When AlPt2Li (I4/mmm) is calculated with r2SCAN, the resistivity–mean free path product along the worst axis is 16.3 ×10⁻¹⁶ Ω m².

We ran r2SCAN on AgPdSr4 (C2/c) and found that its resistivity–mean free path product along the worst axis is 41.9 ×10⁻¹⁶ Ω m².

We ran r2SCAN on Al2GaLa2Si (P-6m2) and found that its resistivity–mean free path product along the worst axis is 27.1 ×10⁻¹⁶ Ω m².

When AuCuBa4 (P21/c) is calculated with r2SCAN, the resistivity–mean free path product along the worst axis is 49.2 ×10⁻¹⁶ Ω m².

When Sn4RuSr (I4/mcm) is calculated with r2SCAN, the resistivity–mean free path product along the worst axis is 70.2 ×10⁻¹⁶ Ω m².

When Sc6CoRu (I4/mmm) is calculated with r2SCAN, the resistivity–mean free path product along the worst axis is 31.8 ×10⁻¹⁶ Ω m² and the spin polarization of the current is 56 %.

We ran r2SCAN on Ga6IrSr (P4/mmm) and found that its resistivity–mean free path product along the worst axis is 25.1 ×10⁻¹⁶ Ω m².

We ran r2SCAN on Ga4AuPd3Ca2 (P-4m2) and found that its resistivity–mean free path product along the worst axis is 20.6 ×10⁻¹⁶ Ω m².

We ran r2SCAN on CuPt4La2Ge3 (P-4m2) and found that its resistivity–mean free path product along the worst axis is 45.6 ×10⁻¹⁶ Ω m².

When Ag4ZrMg3 (P4/mmm) is calculated with r2SCAN, the resistivity–mean free path product along the worst axis is 16.0 ×10⁻¹⁶ Ω m² and the spin polarization of the current is -8 %.

We ran r2SCAN on Au2Ni (I4/mmm) and found that its resistivity–mean free path product along the worst axis is 12.1 ×10⁻¹⁶ Ω m².

When In2Pt9Zr (P4/mmm) is calculated with r2SCAN, the resistivity–mean free path product along the worst axis is 18.1 ×10⁻¹⁶ Ω m².

We ran r2SCAN on Al4Ag3MgCa2 (P-4m2) and found that its resistivity–mean free path product along the worst axis is 14.5 ×10⁻¹⁶ Ω m².

When MgY4La (P4/mmm) is calculated with r2SCAN, the resistivity–mean free path product along the worst axis is 84.6 ×10⁻¹⁶ Ω m².

When Al2PtHf2 (P4/mbm) is calculated with r2SCAN, the resistivity–mean free path product along the worst axis is 34.4 ×10⁻¹⁶ Ω m².

We ran r2SCAN on Sc2CS (R-3m) and found that its resistivity–mean free path product along the worst axis is 377 ×10⁻¹⁶ Ω m².

We ran r2SCAN on Au5Zr (C2/m) and found that its resistivity–mean free path product along the worst axis is 18.9 ×10⁻¹⁶ Ω m².

We ran r2SCAN on Cu2YCaSi2 (P-3m1) and found that its resistivity–mean free path product along the worst axis is 830 ×10⁻¹⁶ Ω m².

When Sc4SiCBi (Cmcm) is calculated with r2SCAN, the resistivity–mean free path product along the worst axis is 27.7 ×10⁻¹⁶ Ω m².

When TiVInC (P-3m1) is calculated with r2SCAN, the resistivity–mean free path product along the worst axis is 73.1 ×10⁻¹⁶ Ω m².

We ran r2SCAN on HoCd2 (P6/mmm) and found that its resistivity–mean free path product along the worst axis is 14.8 ×10⁻¹⁶ Ω m².

When VFeEu2O6 (P21/c) is calculated with r²SCAN+U, the resistivity–mean free path product along the worst axis is 103 ×10⁻¹⁶ Ω m² and the spin polarization of the current is 100 %.

When NiGeSe (Pca21) is calculated with r2SCAN, the resistivity–mean free path product along the worst axis is 512 ×10⁻¹⁶ Ω m².

We ran r2SCAN on Pd7Sc3 (C2/m) and found that its resistivity–mean free path product along the worst axis is 21.0 ×10⁻¹⁶ Ω m².